{"compound": "Cu2Co(110) surface", "space_group": "Fm-3m, no. 225", "system": "film thickness 5.9 Å", "method": "DFT (PBE)", "mean NN distance [Å]": 2.364, "separation of the film's two opposite outermost atomic planes [Å]": 4.024, "separation of the closest pair of atoms [Å]": 2.341}
{"compound": "zinc-blende mercuric telluride(110) surface", "system": "film thickness 6.9 Å", "method": "r2SCAN meta-GGA", "mean NN distance [Å]": 2.798, "separation of the film's two opposite outermost atomic planes [Å]": 5.022, "separation of the closest pair of atoms [Å]": 2.788}
{"compound": "Nb2N3", "space_group": "P-3m1", "system": "(10-10) surface, 5.2 Å film", "method": "DFT (PBEsol)", "mean NN distance [Å]": 1.771, "separation of the film's two opposite outermost atomic planes [Å]": 3.834, "separation of the closest pair of atoms [Å]": 1.315}
{"compound": "MoSeTe", "space_group": "R3m, no. 160", "system": "sheet, 2-layer-thick film", "method": "PBE+D3(BJ)", "mean NN distance [Å]": 2.599, "thickness t measured between outermost atomic centres [Å]": 10.13, "average layer-to-layer distance [Å]": 6.637}
{"compound": "Sn2S3Se", "space_group": "Pm", "system": "sheet, 1 layer", "method": "PBE+D3(BJ)", "mean NN distance [Å]": 2.606, "thickness t measured between outermost atomic centres [Å]": 3.118, "cell length a [Å]": 3.705, "lattice parameter b [Å]": 6.408}
{"compound": "low cristobalite (silicon dioxide)", "system": "(101) facet, film thickness 8.0 Å", "method": "DFT-LDA", "mean NN distance [Å]": 1.625, "separation of the film's two opposite outermost atomic planes [Å]": 5.244, "separation of the closest pair of atoms [Å]": 1.597}
{"compound": "L12 MnPt3(111) surface", "system": "film thickness 11.3 Å", "method": "DFT (PBE)", "mean NN distance [Å]": 2.745, "separation of the film's two opposite outermost atomic planes [Å]": 9.102, "separation of the closest pair of atoms [Å]": 2.721}
{"compound": "ThCr2Si2-type Pd2BaAs2(100) surface", "system": "film thickness 4.5 Å", "method": "DFT (PBE)", "mean NN distance [Å]": 2.632, "separation of the film's two opposite outermost atomic planes [Å]": 2.428, "separation of the closest pair of atoms [Å]": 2.515}
{"compound": "ordered CdS0.5Se0.5(11-20) surface", "space_group": "P3m1, no. 156", "system": "film thickness 8.4 Å", "method": "DFT (PBEsol)", "mean NN distance [Å]": 2.510, "separation of the film's two opposite outermost atomic planes [Å]": 6.954, "separation of the closest pair of atoms [Å]": 2.450}
{"compound": "α-diplatinum silicide(100) surface", "system": "film thickness 9.9 Å", "method": "DFT (PBE)", "mean NN distance [Å]": 2.460, "separation of the film's two opposite outermost atomic planes [Å]": 8.035, "separation of the closest pair of atoms [Å]": 2.427}
{"compound": "ZnCd2MgS4(11-20) surface", "space_group": "P3m1, no. 156", "system": "film thickness 8.0 Å", "method": "DFT (PBEsol)", "mean NN distance [Å]": 2.379, "separation of the film's two opposite outermost atomic planes [Å]": 6.587, "separation of the closest pair of atoms [Å]": 2.246}
{"compound": "ordered AlP0.5Sb0.5(11-20) surface", "space_group": "R3m, no. 160", "system": "film thickness 14.4 Å", "method": "DFT (PBEsol)", "mean NN distance [Å]": 2.431, "separation of the film's two opposite outermost atomic planes [Å]": 13.39, "separation of the closest pair of atoms [Å]": 2.326}